With r²SCAN+rVV10 with HSE06 band edges, we obtain for Gd<sub>3</sub>BiO<sub>3</sub>(100) on a CuInSe<sub>2</sub>(110) substrate (remark: 4f levels left out) a hole barrier from Gd<sub>3</sub>BiO<sub>3</sub> into CuInSe<sub>2</sub> of 1.44 eV and an electron barrier from CuInSe<sub>2</sub> into Gd<sub>3</sub>BiO<sub>3</sub> of 1.32 eV. Calculations on InTaO<sub>4</sub>(11-1) on a TaON(111) substrate, fit 2 with r²SCAN+rVV10 with HSE06 band edges yield a hole barrier from InTaO<sub>4</sub> into TaON of -1.29 eV and an electron barrier from TaON into InTaO<sub>4</sub> of 0.993 eV. With r²SCAN+rVV10 with HSE06 band edges, we obtain for InPO<sub>4</sub>(010) on a MgCN<sub>2</sub>(01-12) substrate a hole barrier from InPO<sub>4</sub> into MgCN<sub>2</sub> of -1.75 eV and an electron barrier from MgCN<sub>2</sub> into InPO<sub>4</sub> of -2.25 eV. Calculations on SnTe(110) on an YPtSb(110) substrate with r²SCAN+rVV10 with HSE06 band edges yield a hole barrier from SnTe into YPtSb of -0.242 eV and an electron barrier from YPtSb into SnTe of -0.630 eV.